Computed values

K₂LiP [P6₃/mmc, No. 194] by r2SCAN+rVV10 => theoretical density 1.79 g/cm^3, E_hull (compound itself excluded from the hull) 46 meV per atom, cohesive energy 2.22 eV atom⁻¹
La₂O₂Se [P3̄m1, No. 164] by r2SCAN+rVV10 => theoretical density 6.27 g/cm^3, E_hull (compound itself excluded from the hull) -113 meV per atom, cohesive energy 6.80 eV atom⁻¹
SrGaRuO₅ [C2/c, No. 15] by r²SCAN => theoretical density 5.44 g/cm^3, cohesive energy 5.15 eV atom⁻¹
Ba₂HoRuO₆ [Fm3̄m, No. 225] by r²SCAN => theoretical density 7.31 g/cm^3, E_hull (compound itself excluded from the hull) -73 meV per atom
TaB₃ [R3̄m, No. 166] by r²SCAN => theoretical density 9.03 g/cm^3, cohesive energy 7.09 eV atom⁻¹, DOS(E_F) 0.35 per eV per atom
TiHgB [P3̄m1, No. 164] by r²SCAN => theoretical density 10.15 g/cm^3, E_hull (compound itself excluded from the hull) 12 meV per atom, cohesive energy 4.36 eV atom⁻¹, DOS(E_F) 0.22 per eV per atom
MnSeO3 [P21/c] by r2SCAN+U => theoretical density 4.03 g/cm^3, E_hull (compound itself excluded from the hull) 6 meV per atom
PCl₃·H₂O [P2₁, No. 4] by r2SCAN+D4 => theoretical density 1.80 g/cm^3, E_hull (compound itself excluded from the hull) 76 meV per atom
Mn₃Ni₂PdAs₃ [Amm2, No. 38] by r²SCAN => theoretical density 7.79 g/cm^3, E_hull (compound itself excluded from the hull) 30 meV per atom, cohesive energy 3.92 eV atom⁻¹, DOS(E_F) 0.35 per eV per atom
Bi₃Al₂Te₃I₂Br₇ [Cm, No. 8] by r2SCAN+D4 => theoretical density 4.83 g/cm^3, E_hull (compound itself excluded from the hull) 22 meV per atom
NiCoF₆ [P2₁/c, No. 14] by r2SCAN+U => theoretical density 4.15 g/cm^3, E_hull (compound itself excluded from the hull) 23 meV per atom
Li2Cu2HfS4 [I-42m] by PBE => theoretical density 4.02 g/cm^3, cohesive energy 4.20 eV atom⁻¹